the reaction SiClF* → SiF* + Cl* on Si/Ti-terminated Ti5Si3(0001) by r2SCAN+rVV10//rev-vdW-DF2 (remark: not checked against measurements; run without spin, with rev-vdW-DF2's change with spin added; the program warned about an electronic state) => reaction energy (each species adsorbed separately) -0.94 eV
baddeleyite-type HfO<sub>2</sub>, In<sub>Hf</sub>–C<sub>O</sub> complex, charge 0, at a 3-fold site of O, C1 symmetry, atom: the defect's C, with 1 O, 1 In and 2 Hf as neighbours by r2SCAN meta-GGA => on-site force constant (stiffest axis, with all other atoms held) 24.7 eV/Å², on-site force constant (middle axis, with all other atoms held) 14.4 eV/Å², on-site force constant (softest axis, with all other atoms held) 7.44 eV/Å²
gas-phase TaO<sub>2</sub>(OH) fragmentation yielding TaO<sub>2</sub> and OH by ωB97M-V//ωB97X-D3(BJ) (remark: not checked against measurements) => bond dissociation energy at 0 K 5.02 eV
ZnF<sub>2</sub>(110) surface, reaction Zn* + F* + H2(g) → ZnH* + HF(g) at a top Zn atom (originally bonded to 5 F), 1.65 nm² cell by ωB97M-V//r2SCAN+rVV10 (remark: not checked against measurements; a state may be metastable) => reaction energy of the ligand's uptake 1.33 eV
the gas-phase reaction Al(CH3CH(CH3)O)(C2H5)2 → AlH(CH3CH(CH3)O)(C2H5) + C2H4 by CCSD(T)//PBE0-D3(BJ) (remark: the same calculation in ωB97M-V missed its lab check on main-group barriers) => activation enthalpy at 298 K (one step) 153.1 kJ/mol
GaMe3 adsorbed on 4H-SiC(0001), with one OH on each top Si atom, coverage 1.02 per nm², intact by rev-vdW-DF2//r2SCAN+rVV10 (remark: not checked against measurements; an idealized termination) => adsorption energy (negative if bound) -0.45 eV
AlOs [Pm-3m], V_Al–H complex, H next to 1 Os and 3 Al, one Os atom moved from its own site to a site of Al by PBEsol on rescaled r2SCAN geometries (remark: not checked against measurements; the lone vacancy reconstructs, with one Os atom moved from its own site to a site of Al) => binding energy of interstitial H to the vacancy (positive if they attract, without zero-point energy) 0.87 eV, binding energy of interstitial H to the vacancy (positive if they attract, with zero-point energy from r2SCAN) 0.92 eV
a-GaZnO (Ga:Zn = 5:1), O atom (bonded to 1 Ga and 2 Zn; 3.59 Å from the defect) at interstitial H (charge +1; as a hydroxyl; nearest metals Zn at 2.4 Å, Ga at 2.6 Å, Ga at 2.6 Å, Zn at 2.8 Å and Zn at 2.8 Å) by HSE06 on r2SCAN geometries (remark: such values missed their lab check; a learned potential made the glass) => quadrupole coupling C_Q of ¹⁷O 6.40 MHz
wurtzite-type AlN with scandium substituted on 33.3% of the cation sites, (0001) film at +1% biaxial strain, one quasi-random Al32Sc16N48 cell, single domain by GGA-PBEsol (remark: not checked against measurements) => elastic constant C11 290 GPa, elastic constant C12 145 GPa, elastic constant C13 132 GPa, elastic constant C33 160 GPa, elastic constant C44 105 GPa
monoclinic (P21/c) HfO2 with Al on 3.12% of the cation sites, Gd on 3.12% of the cation sites and compensating vacancies on 1.56% of the O sites, stress-free, one quasi-random Hf30AlGdO63 cell by HSE06 hybrid DFT (remark: not checked against measurements) => shortest edge of the pseudocubic cell 5.139 Å, middle edge of the pseudocubic cell 5.175 Å, longest edge of the pseudocubic cell 5.290 Å
gas-phase reaction e + (CuI)2 → CuI⁺ + CuI + 2e (dissociative ionisation) by B2GP-PLYP-D3(BJ)//ωB97X-D3(BJ) (remark: not checked against measurements; includes a large, rough spin-orbit shift) => thermochemical threshold energy at 0 K 11.29 eV
polar Pca2₁ phase of ZrO<sub>2</sub> with 6.25 cat.% Ce, (001) film at -3% biaxial strain, one quasi-random Zr30Ce2O64 cell, uniform polarization reversal with oxygen crossing the cation planes, through Pbcm by HSE06 on r2SCAN+rVV10 geometries => theoretical band gap (at the transition state) 4.00 eV
the gas-phase dissociative ionization e⁻ + ZnMeF → ZnMe + F⁺ + 2 e⁻ by B2GP-PLYP-D3(BJ)//ωB97X-D3(BJ) (remark: not checked against measurements) => thermochemical threshold energy at 0 K 22.86 eV
first intermediate in the aqueous cleavage of the Ge-Ge bond of GeH(OH)2-GeH3 (a cluster model of germanium) by HF2⁻, 3 further explicit waters, etchant at 1 mol/L, associative path; at this point: adduct by ωB97M-V/SMD//B3LYP-D4 => Ge-Ge Wiberg bond order (bond to the leaving group) 0.93, intrinsic atomic orbital charge on the central Ge 1.07 e, intrinsic atomic orbital charge on the leaving Ge 0.24 e, Ge-F Wiberg bond order (new bond) 0.37
gas-phase ligand-exchange reaction MoI<sub>4</sub> + Al(CH<sub>3</sub>)<sub>2</sub>Cl → MoClI<sub>3</sub> + Al(CH<sub>3</sub>)<sub>2</sub>I by CCSD(T)//ωB97X-D3(BJ) (remark: not checked against measurements) => reaction enthalpy at 298 K 28.0 kJ/mol
the reaction BCl* + H* → HCl* + B* on Ir(111) by optB88-vdW//rev-vdW-DF2 (remark: not checked against measurements) => reaction energy (each species adsorbed separately) 1.82 eV
gaseous SiH2(py), name: dihydrido(pyridine)silicon by binary-encounter-Bethe (BEB) theory on Hartree-Fock orbitals with an ωB97M-V threshold (remark: not checked against measurements) => total electron-impact ionization cross section at 50 eV 16.0 Å², total electron-impact ionization cross section at 70 eV 16.5 Å², total electron-impact ionization cross section at 100 eV 15.7 Å², total electron-impact ionization cross section at 200 eV 12.2 Å², total electron-impact ionization cross section at 500 eV 7.01 Å², total electron-impact ionization cross section at 1000 eV 4.23 Å²
Nb<sub>5</sub>Ge<sub>3</sub>B [P6<sub>3</sub>/mcm], r2SCAN structure by LAK + Boltzmann transport with a constant relaxation time (remark: the same calculation in r2SCAN missed its lab check on Hall coefficients for a constant mean free path; a component's sign depends on the scattering that is assumed) => ordinary weak-field Hall coefficient at 295 K (negative if electron-like) (field along a) -5.38 ×10⁻¹⁰ m³/C, ordinary weak-field Hall coefficient at 295 K (negative if electron-like) (field along c) -0.809 ×10⁻¹⁰ m³/C, ordinary weak-field Hall coefficient at 295 K (negative if electron-like) (averaged over directions) -3.86 ×10⁻¹⁰ m³/C
WSi<sub>2</sub> [I4/mmm], random distribution of tungsten vacancies, 12.2 per 100 lattice sites, or 37% of the W sites by LDA on PBEsol geometries (remark: many defects may have changed form on relaxing; a cell changed shape, which a film might not allow) => density of states at the Fermi level 0.22 states/(eV atom)
an isolated pair of neutral Ba and Ir atoms, lowest electronic state found, relative to the separate atoms by scalar-relativistic Hartree-Fock (remark: not checked against measurements) => interaction energy (0.4 Å apart) 8989.4 eV, interaction energy (0.45 Å apart) 6270.8 eV, interaction energy (0.5 Å apart) 4531.5 eV, interaction energy (0.6 Å apart) 2520.5 eV, interaction energy (0.7 Å apart) 1457.0 eV, interaction energy (0.8 Å apart) 875.1 eV
NH<sub>3</sub> on an a-SiO<sub>2</sub> surface with an OH density of 4.1 nm⁻², coverage 0.69 per nm², intact by RPA@PBEsol//r2SCAN+rVV10 (remark: the same calculation in CCSD(T)-corrected RPA+rSE missed its lab check; one small patch, and a learned potential made the glass; the surface is metastable, as it has a lower form) => adsorption energy (negative if bound) -0.72 eV
antipolar orthorhombic (Pbca) HfO2 with Ce on 3.12% of the cation sites, stress-free, one quasi-random Hf31CeO64 cell by r2SCAN+rVV10 (remark: not checked against measurements) => energy relative to the polar Pca21 phase -18.0 meV per formula unit
the reaction W(C2H4)F5* → WF5* + C2H4* on W(110) by RPBE//rev-vdW-DF2 (remark: this method puts whole depositions too far uphill; a bond is so stretched that an adsorbate may be little more than its pieces) => reaction energy (each species adsorbed separately) -1.33 eV
the gas-phase dissociation Si2H5(NiPr2)⁻ → SiH2(NiPr2)⁻ + SiH3, parent molecule: (diisopropylamino)disilane by ωB97M-V//ωB97X-D3(BJ) (remark: not checked against measurements; the ion is at best metastable) => dissociation energy at 0 K 1.35 eV